ordered CdGeSb1.5P0.5 (C2) by r²SCAN+rVV10 -> shear modulus 26 GPa, Young's modulus 67 GPa